The reaction Ru(tmm)(CO)3 → Ru(tmm)(CO)2* + CO (Ru(tmm)(CO)3 = tricarbonyl(trimethylenemethane)ruthenium) at a full inhibitor layer of (tert-butyl)(dimethylamino)dimethylsilane (bound by SiMe2(tBu)(NMe2) + H* → SiC6H15* + C2H7N; 2.1 per nm²) on amorphous SiO2 with 4.1 OH per nm² (1.45 nm² cell, gas at 10 Pa) was studied in transition-state theory on r2SCAN+rVV10 (remark: not checked against measurements; from a constrained structure, not a true saddle; one patch of a glass that a learned potential made; the slab has a lower form; with estimated vibrations), where its activation energy for reaction out of the adsorbed state from the Arrhenius equation at 250 °C equals 2.17 eV, its log10 of the attempt frequency for reaction from the adsorbed state in s⁻¹ at 250 °C equals 11.9, its common logarithm of the forward reaction rate coefficient (per second, from the adsorbed state) at 250 °C equals -9.0, its log10(k_−1/s⁻¹) for the reverse step at 250 °C equals 12.6 and its log10 γ (γ = reaction probability per collision) at 250 °C equals -21.3.
The initial uptake of tricarbonyl(trimethylenemethane)ruthenium after the inhibitor benzenethiol (100 Pa; a full layer wherever it stays) on bare Ru(0001) vs. a-SiO₂ (4.1 OH/nm²) (partial pressure of the precursor: 10 Pa) was studied in transition-state theory on optB88-vdW//r2SCAN+rVV10 (no better than guessing on published processes) (remark: r2SCAN+rVV10 missed its lab check on sticking probabilities; first steps on ideal surfaces, not a film's selectivity; one patch of a glass that a learned potential made; the reference surface relaxed to a lower form; the slab has a lower form; this approach missed its lab check on selectivity; uptake on Ru(0001) is rough), where its log10 uptake rate on Ru(0001) minus log10 uptake rate on SiO₂ at 150 °C equals -3.6.
an extra Mo atom in amorphous SiBCN with 8% H (mean over cells' lowest sites) was studied in r²SCAN (remark: not checked against measurements; the glass is a bond-switching model; the guest binds to a flaw of the glass in some cells; charge or spin leaves the guest in some cells), where its trap level E_t − E_v (+/2+) equals 0.15 eV.
D024 Pd₃Ti (crystal structure from r2SCAN) was studied in r2SCAN + Boltzmann transport with a constant mean free path (remark: this method missed its lab check), where its low-field ordinary Hall constant at 295 K for a field applied along the a direction (positive if hole-like) equals 1.82 ×10⁻¹⁰ m³/C, its initial slope dρ_H/dB of the ordinary Hall resistivity at 295 K for B ∥ c (negative if electron-like) equals 15.9 ×10⁻¹⁰ m³/C and its orientationally averaged weak-field ordinary Hall coefficient at 295 K equals 6.52 ×10⁻¹⁰ m³/C.
Within GGA-PBEsol, tetragonal P42/nmc Hf₀.₅Zr₀.₅O₂ co-doped with V on 6.25% of cation sites and N on 3.12% of anion sites (fully relaxed Hf₁₅Zr₁₅V₂O₆₂N₂ supercell, one special quasi-random structure) (remark: the same calculation in r2SCAN+rVV10 missed its lab check; the tetragonal cell is distorted, and is tetragonal only on average; the cell is held, and may deform if free) is found to have a mean static dielectric constant at fixed strain of 60.2, a smallest principal static relative permittivity, strain-clamped of 21.3, an intermediate principal value of the clamped static dielectric tensor of 66.5 and a maximum principal static dielectric constant, strain-clamped of 92.7.
F on O's site in amorphous In-Ga-Zn oxide (In:Ga:Zn = 3:1:2) (at an O site originally bonded to Ga at 1.90 Å, In at 2.04 Å, In at 2.20 Å) was studied in DD-PBE0 (remark: a learned potential made the glass; not checked against measurements; one site in one model), where its energy of the oxygen vacancy filling reaction with half a molecule of F₂ (defect charge 0 unfilled and +1 filled, Fermi level at the conduction band minimum, negative if favoured) equals -4.17 eV and its energy of the oxygen vacancy filling reaction with half a molecule of F₂ (defect charge +2 unfilled and +1 filled, Fermi level at the conduction band minimum, negative if favoured) equals -4.35 eV.
interstitial H in amorphous In-Zn oxide (In:Zn = 2:1) (168-atom sample no. 8) was studied in r2SCAN + transition-state theory (remark: a learned potential made the glass; the activation energy is too high, to judge by measurements; corrected for the glass's own relaxation), where its activation energy for defect diffusion (charge +1, 100–400 °C) equals 1.24 eV and its lg(D_0 / cm² s⁻¹), charge state +1, Arrhenius fit over 100–400 °C equals -1.0.
Within PBE0-D3(BJ)//ωB97X-D3(BJ), gaseous SiH2(NiPr2) (name: (diisopropylamido)dihydridosilicon) (remark: not checked against measurements) is found to have a VIE of 6.79 eV, an adiabatic ionisation energy of 6.08 eV, an electron affinity (vertical) of 0.22 eV, an EA_ad of 1.00 eV and a VDE of the anion of 1.74 eV.
A vacancy of Si next to interstitial H in 3C-SiC (space group F-43m) (3C polytype, charge 0, spin 3/2, about C3v symmetry, nucleus: Si with 4 C at 1.88 to 1.89 Å, 4.61 Å from the atom with the most spin, mean of 3 alike) was studied in r2SCAN on HSE06 geometries (remark: a state with opposed spins is lower; not HSE06's ground state), where its N↑ − N↓ in the atom's Voronoi cell equals 0.007 electrons.
Lu2Ni2Al (space group Immm) (axes a < b < c) was studied in r²SCAN, where its unit-cell parameter a equals 4.108 Å, its cell length b equals 5.274 Å and its c-axis lattice parameter equals 8.068 Å.
An O atom (bonded to 3 In; 3.14 Å from the defect) at an O vacancy holding two H (charge +2; as one H on metal and a hydroxyl; the missing O was bonded to 3 In and 1 Ga; nearest metals In at 2.2 Å, In at 2.2 Å, In at 2.3 Å, Ga at 2.4 Å and In at 3.1 Å) in a-InGaZnO (In:Ga:Zn = 4:1:1) was studied in HSE06 on r2SCAN geometries (remark: such values missed their lab check; a learned potential made the glass), where its ¹⁷O C_Q equals 5.78 MHz.
Within ωB97M-V//r2SCAN+rVV10, bis(tert-butylimido)bis(dimethylamido)molybdenum adsorbed on a full inhibitor layer of acetylacetone (enol) (bound by Hacac + OH* → C5H7O2* + H2O; 3.6 per nm²), less one molecule per cell, on a-Al₂O₃ slab with 7.2 surface OH per nm² (1.11 nm² of surface per supercell) (remark: not checked against measurements; crowded by its periodic images; one patch of a glass that a learned potential made; the slab has a lower form) is found to have a molecular ΔE_ads (negative for binding) of -1.25 eV.
An O atom (bonded to 2 Hf at 1.97 to 2.01 Å with an angle of 140°; 4.3 Å into the monoclinic HfO2(010) from the electrode's outer plane) in a stack of MIM structure with a monoclinic HfO₂(010) dielectric and TiN(001) electrodes was studied in LAK ΔSCF on r2SCAN geometries (remark: atoms' shifts narrowly missed their lab check; one small model of the interface; the stack has a lower, rebuilt form; the oxide's binding energies are probably too high), where its E_B(O 1s) relative to E_F, calibrated to one measured peak equals 531.01 eV.
The reaction 1/2 Cl2(g) → Cl(surface) on initially bare Ir(111), after adsorbing 7.9 Cl per nm² (0.76 nm² cell) was studied in rev-vdW-DF2//r2SCAN+rVV10 (remark: r2SCAN+rVV10 missed its lab check), where its ΔE_r averaged over coverage from 0 to this value equals -1.62 eV and its interval-averaged reaction energy (coverage from 5.2/nm² to the current coverage) equals -1.52 eV.
gaseous Fe(dmae)3 (dmae: 2-dimethylaminoethoxo) was studied in PBE0-D3(BJ), where its permanent electric dipole moment equals 0.96 D, its energy of the highest occupied molecular orbital equals -6.04 eV, its calculated frontier orbital energy gap equals 4.71 eV, its vibrational zero-point energy equals 1141.1 kJ/mol, its standard molar entropy at 298 K equals 677 J/(mol K) and its wavenumber of the strongest IR-active mode in the harmonic approximation equals 1157 cm-1.
Within HSE, substitutional H at the O site in amorphous HfO₂ between two Pt(111) electrodes (1.9 Å from the outermost atomic plane of the electrode at interface 1, coordinated by 2 Hf and 1 Pt, 9.9×10¹³ cm⁻²) (remark: one site in one model; the defect moves or rebonds away from this site; run without spin) is found to have a number of electrons transferred from the defect to the electrode (Bader) of 1.41 and a charge state of the H atom by Bader charge partitioning of 0.55 e.
Within LDA on r2SCAN+rVV10 geometries, an orthorhombic (Pca2_1) Hf₀.₅Zr₀.₅O₂(111) ferroelectric capacitor with Ru(0001) electrodes at zero bias (6 cation planes thick, ordered alloy, hcp Ru strained to fit the film, abrupt single-domain model, polarization counted from cubic fluorite, polarized from bottom to top, with one O vacancy just above cation plane 5 from the bottom (by its place in the cubic fluorite), on a site that is fourfold in the bulk, one per 45 Å², neutral cell) (remark: not checked against measurements) is found to have a VFE (uncorrected, relative to O₂ at 0 K) of 6.12 eV.
the gas-phase dissociative ionization e⁻ + Si(tBu)F3 → Si(tBu)F2⁺ + F + 2 e⁻ was studied in ωB97M-V//ωB97X-D3(BJ) (remark: not checked against measurements), where its 0 K thermochemical limit for the reaction equals 14.20 eV.
single K atom on S-deficient freestanding monolayer 1T-HfS₂, with a closest pair of S atoms removed from the top and bottom surfaces was studied in rev-vdW-DF2 on r2SCAN+rVV10 geometries (remark: the same calculation in r2SCAN+rVV10 missed its lab check), where its E_b at the lowest-energy site, relative to the free atom (positive = bound) equals 2.38 eV, its saddle-point energy for passing through, measured from the free-atom limit equals 0.31 eV, its energy at the most stable site relative to an adatom on the pristine sheet equals 0.28 eV and its energy difference between the penetration transition state and an adatom on the pristine sheet, positive if the transition state is higher equals 2.96 eV.
The V_Ga-V_N complex in hexagonal gallium(III) nitride (charge -1, spin 1/2, about C1 symmetry, nucleus: Ga with 4 N at 1.85 to 1.98 Å, 3.87 Å from the atom with the most spin) was studied in r2SCAN on HSE06 geometries (remark: the isotropic part lacks core polarization; in a test radical the isotropic part was over 25% off the all-electron value), where its isotropic hyperfine parameter a(⁶⁹Ga) equals -13.7 MHz and its dipolar hyperfine coupling T(⁶⁹Ga) (A∥ = A_iso + 2T) equals 0.28 MHz.
the reaction TiBr4(g) + 9/2 SiH2Cl2(g) → TiSi(s) + 3 SiHCl3(g) + 1/2 SiBr2(g) + 3/2 H2(g) + 3 HBr(g) was studied in r2SCAN+rVV10//rev-vdW-DF2 (remark: this method missed its lab check, putting depositions too far uphill), where its E_elec(products) − E_elec(reactants) equals 3.24 eV, its thermodynamic driving force as ΔG of reaction at 200 °C, each gas at 1 bar equals 1.82 eV, its thermodynamic driving force as ΔG of reaction at 300 °C, each gas at 1 bar equals 1.56 eV and its thermodynamic driving force as ΔG of reaction at 400 °C, each gas at 1 bar equals 1.30 eV.
Within PBE0-D3(BJ), the gas-phase reaction SbH2(OSiMe3) → SbH2 + OSiMe3 is found to have a d(Sb-O) to the leaving ligand in the reactant of 1.952 Å, a total Wiberg-Mayer bond order to the leaving ligand of 0.75, a relaxed force constant of the cleaved bond, before cleavage of 324 N/m, a Σq_Bader over the atoms of the leaving ligand, reactant state of -0.64 e and an unrelaxed electronic dissociation energy of 335 kJ/mol.
a 3-atom Ir cluster on Cu(100) was studied in r2SCAN+rVV10 (remark: this method missed its lab check; reactions weren't searched for, so a lower one may exist), where its energy of the surface-bond-breaking configuration relative to the lowest-energy intact configuration equals -0.28 eV.
Within r2SCAN+rVV10, indium-doped wurtzite AlN, 25% of cation sites, column-ordered along the c direction (Al₃₆In₁₂N₄₈ supercell, zero stress) is found to have a volume/cation of 22.98 Å³, a lattice parameter ratio c/a of 1.606 and an average internal parameter u of 0.3811.
heavily fluorine-doped ZnO (P63mc, 2.78% of the oxygen replaced, 1.2×10²¹ dopant atoms/cm³) (neutral dopants in a periodic supercell, undoped r2SCAN lattice parameters, without SOC) was studied in HSE06 on r2SCAN geometries (remark: this method missed its lab check), where its calculated band gap change of the undoped host at the same electron concentration in a jellium background equals -0.136 eV, its optical bandgap increase of the undoped host with as many excess electrons in a homogeneous neutralizing background equals 1.223 eV, its Drude effective mass of the pure host with as many conduction electrons on a homogeneous positive background equals 0.437 m0 and its Drude plasma frequency of the pristine host with the same electron concentration and a uniform compensating background equals 1.93 eV.
The O atom (of those within 4 Å) whose 1s level changes most at interstitial H (charge -1) in amorphous In-Ga-Zn oxide (In:Ga:Zn = 2:1:3) was studied in HSE06 ΔSCF on r2SCAN geometries (remark: not checked against measurements; a learned potential made the glass; some sites aren't minima in HSE06; some sites include a lasting rearrangement of the glass; most sites probably have a lower form), where its intersite spread in the chemical shift of the O 1s photoelectron binding energy (1σ, 8 sites) equals 0.28 eV.
Al(N(CH3)2)2(EtCp) adsorbed on Al/Co-terminated CoAl(110) was studied in detailed balance with unit sticking on optB88-vdW//rev-vdW-DF2 (remark: the same calculation in rev-vdW-DF2 missed its lab check on binding energies), where its common logarithm of the desorption rate coefficient k_des in s⁻¹ at 200 °C equals -12.4, its common logarithm of the desorption rate coefficient k_des in s⁻¹ at 300 °C equals -6.5 and its common logarithm of the desorption rate coefficient k_des in s⁻¹ at 400 °C equals -2.3.
CH-substituted 1T-SnS₂ single layer, CH on the S sublattice, free-standing was studied in dielectric-dependent range-separated hybrid r2SCAN (remark: the defect holds the carrier little better than the perfect sheet does; a charge is only barely stable; such values missed their lab check), where its trap level E_t − E_v (+/2+) equals 0.57 eV, its trap depth E_c − E_t (+/2+) equals 3.01 eV and its position of the +2/+1 defect transition level relative to E_vac equals -7.45 eV.
Si3Ge (P-4m2) with Al on 6.25% of the Ge sites (7.5×10²⁰ cm⁻³) (ordered alloy, periodic array of neutral dopants, at the undoped r2SCAN lattice, no spin-orbit coupling) was studied in r²SCAN (remark: not checked against measurements), where its number of mobile holes per impurity atom equals 1.
one oxygen atom incorporated on the silicon sublattice in the outermost plane of the silicon-terminated (011) face of IrSi (lattice constants ordered b < a < c, oxygen displaced from the site upon relaxation) was studied in rev-vdW-DF2 (remark: this method missed its lab check on pure metals; a whole plane shifted sideways, so it may depend on the slab's size), where its E_sub (O from H₂O(g) − H₂(g), Si to Si(s)) equals 2.92 eV and its impurity segregation energy, E(this site) − E(same site type 4.5 Å deep) equals -1.83 eV.
Within RPBE, a single Bi adatom on Co(0001) (unreacted with the surface) (remark: the same calculation in r2SCAN+rVV10 missed its lab check) is found to have a −E_ads, relative to the free atom (positive for stable adsorption) of 2.97 eV.
Within ωB97X-D3(BJ), gaseous AsO2H (name: hydridodioxoarsenic) is found to have a harmonic vibrational frequency of mode 1 of 6 (ascending order) of 325 cm-1, a harmonic vibrational frequency of mode 2 of 6 (ascending order) of 472 cm-1, a harmonic vibrational frequency of mode 3 of 6 (ascending order) of 848 cm-1, a harmonic vibrational frequency of mode 4 of 6 (ascending order) of 1008 cm-1, a harmonic vibrational frequency of mode 5 of 6 (ascending order) of 1111 cm-1 and a harmonic vibrational frequency of mode 6 of 6 (ascending order) of 2281 cm-1.